crystal  case  theory  remark  result
elementary step HN(CH3)2* → N(CH3)2* + H* on the Al/Cu-terminated θ-CuAl2(101) surface  -  optB88-vdW//rev-vdW-DF2  not checked against measurements  reaction energy for separately adsorbed reactants and products -0.25 eV
ZrSiO4 with an amorphous structure  reaction Si-O + NH3 → Si-NH2 + H-O of one molecule with one Si-O bond, scission of one typical 1.68 Å bond, first shell of attacked Si: 4 O, of departing O: 2 Si + 1 Zr, O-centered angles involving this bond 87° and 123°  r²SCAN on r²SCAN+rVV10 geometries  the same calculation in r2SCAN+rVV10 missed its lab check on reaction energies; a learned potential made the glass; other bonds change too; the search is unsure in glasses with a metal  E(product) − E(empty glass) − E(free molecule) 1.25 eV
H-covered Ge(111) with one adatom bound to each topmost Ge  etch step (*Ge)SiHF2 → *GeH + SiF2(g) (SiF2 leaving), computational cell spanning 1.25 nm² in the surface plane  HSE06-D3(BJ)//r²SCAN+rVV10  r2SCAN+rVV10 missed its lab check on desorption  rxn energy (to sep. products) 1.99 eV
SiH2Cl2* → SiH2Cl* + Cl*, Co/Si-terminated CoSi(100), 0.6 iPr-dad nm⁻² precoverage  1.56 nm² cell, iPr-dad: 1,4-diisopropyl-1,4-diazabutadiene  rev-vdW-DF2  not checked against measurements; an adsorbed state may be short-lived  reaction energy for separately adsorbed reactants and products -0.24 eV
adsorbate-free W(110)  reaction AlMe* → Al* + Me* (further dissociation; following AlMe3 → AlMe2* + Me* and then AlMe2* → AlMe* + Me*; the grafted Al is bonded to four W of the surface), cell cross-section 1.13 nm² parallel to the surface  rev-vdW-DF2//r²SCAN+rVV10  not checked against measurements  reaction energy ΔE 0.58 eV; E_rxn to the product, at the best site located 0.07 eV
the reaction TiCpCl3* + SiCl3* → TiCpCl2* + SiCl4* on Si/Ti-terminated C54-TiSi2(131) (axes a < b < c)  -  RPBE//rev-vdW-DF2  this method puts whole depositions too far uphill  reaction energy for separately adsorbed reactants and products 0.46 eV
otherwise adsorbate-free InN(10-10) surface  reaction Ga(C2H5)3(g) + NH2* → NH(Ga(C2H5)2)* + C2H6(g) (exchange with a surface group; the two bonds swap partners) at a surface In atom, co-adsorbed H on an adjacent N, slab supercell with 1.61 nm² surface area per side  HSE06-D3(BJ)//r²SCAN+rVV10  not checked against measurements; other bonds change too; the surface rearranged as it relaxed  reaction energy from separated reactants to separated products -0.06 eV; E(adsorbed products) − E(separated reactants), before desorption -0.55 eV; product desorption energy 0.49 eV
α-cristobalite SiO2(101) with 4.9 single silanols per nm²  reaction O-H* + Sn(iPr)(NMe2)3 → O-Sn(iPr)(NMe2)2* + HNMe2 (first ligand exchange), 1.63 nm² cell  HSE06-D3(BJ)//r²SCAN+rVV10 with a ωB97M-V cluster correction  not checked against measurements; other bonds change too  reaction energy from separated reactants to separated products -1.47 eV; energy of reaction with all products still adsorbed, relative to the isolated reactants -2.05 eV; gaseous product desorption energy 0.58 eV
elementary step NiCl2* → NiCl* + Cl* on NiAl(110) (Al/Ni termination, H precoverage 12.8 nm⁻²)  0.94 nm² of surface per periodic cell  r²SCAN+rVV10//rev-vdW-DF2  this method puts whole depositions too far uphill; the layer rearranges into a higher form than its reference, and a lower one may exist  reaction energy for separately adsorbed reactants and products -0.22 eV
splitting of surface-bound CH2C into surface-bound CHC and one hydrogen adatom on the nickel/silicon-terminated (010) face of NiSi (b the shortest axis, c the longest)  -  RPBE//rev-vdW-DF2  not checked against measurements  reaction energy for separately adsorbed reactants and products 0.75 eV
the reaction CH3NH* → CH3N* + H* on Pt(111)  -  r²SCAN+rVV10//rev-vdW-DF2  not checked against measurements  reaction energy for separately adsorbed reactants and products -0.43 eV
reaction Ti(N(CH3)2)2Cl2* + SiCl3* → Ti(N(CH3)2)2Cl* + SiCl4* on Si/Ti-terminated Ti5Si3(0001)  -  r²SCAN+rVV10//rev-vdW-DF2  this method puts whole depositions too far uphill; run without spin, with rev-vdW-DF2's change with spin added; the program warned about an electronic state  reaction energy for separately adsorbed reactants and products 1.27 eV
Si(100) 2×1 with both atoms of every dimer bearing one H  etch step (*Si)2SiBr2 + Br(g) → (*Si)SiBr3 + *Si• (Br• breaking the Si-Si back bond; once the site has reacted with 1 HBr), simulation cell with a 1.18 nm² cross-section parallel to the surface  HSE06-D3(BJ)//r²SCAN+rVV10 with a CCSD(T) cluster correction  not checked against measurements; the path was followed in a higher electronic state; without the halogen atom's spin-orbit coupling  reaction energy from the separated reactants to the product -1.15 eV
MgAl2O4 with an amorphous structure  reaction Al-O + HF → Al-F + H-O of one molecule with one Al-O bond, for cleavage of an individual 1.84 Å Al–O bond chosen for a low-lying transition state, target Al bearing 5 O, departing O shared by 2 Al and 1 Mg at 94° and 141° to that bond  PBE0-D3(BJ) on r²SCAN+rVV10 geometries  the same calculation in r2SCAN+rVV10 missed its lab check on reaction energies; a learned potential made the glass; other bonds change too; the search is unsure in glasses with a metal; the attacked bond doesn't fully break  E(product) − E(empty glass) − E(free molecule) -1.26 eV
the reaction MoO2(CH3C(O)CHC(CH2)O)(acac)* → MoO2(acac)* + CH3C(O)CHC(CH2)O* on Mo(111)  acac: acetylacetonate  RPBE//rev-vdW-DF2  this method puts whole depositions too far uphill  reaction energy for separately adsorbed reactants and products -0.71 eV
TaN(10-11) surface reaction Ta(CH3O)(NH3)* → Ta(CH3O)(NH2)* + H* (ε phase, N-terminated slab)  -  rev-vdW-DF2  this method puts whole depositions too far uphill  reaction energy for separately adsorbed reactants and products -1.56 eV
surface dissociation of adsorbed H2 to 2 adsorbed H atoms on the aluminum-terminated (10-11) facet of Ni2Al3  -  optB88-vdW//rev-vdW-DF2  not checked against measurements  reaction energy for separately adsorbed reactants and products -0.87 eV
amorphous SnO2  reaction Sn-O + NH3 → Sn-NH2 + H-O of one molecule with one Sn-O bond, at one 2.01 Å bond picked for a low transition state, with the attacked Sn bonded to 6 O, and the leaving O to 3 Sn at angles of 132° and 138° to the bond  rev-vdW-DF2 on r²SCAN+rVV10 geometries  the same calculation in r2SCAN+rVV10 missed its lab check on reaction energies; a learned potential made the glass; other bonds change too; the search is unsure in glasses with a metal; the attacked bond doesn't fully break  E(product) − E(empty glass) − E(free molecule) -0.05 eV
β-Si3N4(0001) slab capped with 6.0 NH2/nm² and 6.0 NH/nm²  etch step (*N)2Si(OH)2 + H2O(g) + H2O(g) → (*N)Si(OH)3 + *NH + H2O(g) (H2O breaking the Si-N back bond, with a second H2O as the proton's relay; once the site has reacted with 1 H2O; the site also has a dative bond to *NH2), computational cell spanning 1.50 nm² in the surface plane  r²SCAN+rVV10  not checked against measurements; includes the relief of any strain from the step before; other bonds change too  reaction energy from separated reactants to separated products -1.17 eV; reaction energy ΔEr (free reactants to adsorbed products, desorption excluded) -1.96 eV
otherwise H-covered AlN(0001)-2×2 with N adatoms  reaction C2H5* + H* → C2H6(g) (recombinative desorption) at an adatom and the nearest rest atom (N-C2H5 and Al-H), 1.00 nm² cell  rev-vdW-DF2//r²SCAN+rVV10  not checked against measurements  net reaction energy to the desorbed, separated products 1.84 eV; pre-desorption reaction energy (to adsorbed products) 1.47 eV; product desorption energy 0.38 eV
Si28B24N54C8H10 model of amorphous SiBCN with 8 at.% hydrogen  reaction B-N + CH3OH → B-OCH3 + H-N of one molecule with one B-N bond, attack on B bonded to 2 N and 1 C at one representative 1.51 Å bond, displacing N bonded to 1 B and 2 Si at 124° and 140° to the breaking bond  PBE0-D3(BJ) on r²SCAN+rVV10 geometries  the same calculation in r2SCAN+rVV10 missed its lab check on reaction energies; the glass is a bond-switching model; this glass's gap and easiest reactions may be those of defects; the attacked bond doesn't fully break  E(product) − E(empty glass) − E(free molecule) -0.01 eV
reaction CH* → C* + H* on Si-terminated tetragonal WSi2(112) precovered with 4.8 Cl per nm²  1.24 nm² of surface per periodic cell  RPBE//rev-vdW-DF2  not checked against measurements  reaction energy for separately adsorbed reactants and products 1.26 eV
Nb2O5 with an amorphous structure  reaction Nb-O + CH3OH → Nb-OCH3 + H-O of one molecule with one Nb-O bond, one bond chosen as representative, 2.05 Å long, coordination 7 O at the attacked Nb and 2 Nb at the leaving O, angle at that O 110°  r²SCAN+rVV10  this method missed its lab check on reaction energies; a learned potential made the glass; other bonds change too; the search is unsure in glasses with a metal; the attacked bond doesn't fully break  E(product) − E(empty glass) − E(free molecule) 0.04 eV
Ta(110) with 3.3 Cl per nm² on its terrace  etch step *TaCl2 + *Cl → TaCl3(g) (the Ta is an adatom, and takes Cl from the terrace), 1.23 nm² cell  RPBE//r²SCAN+rVV10  not checked against measurements; other bonds change too  energy change of reaction through to fully separated products 3.44 eV; energy change of the surface reaction up to the adsorbed products, without desorption 0.33 eV; E_des of the gaseous product 3.12 eV; ΔE_des of the volatile product from its most stable adsorbed configuration located 3.03 eV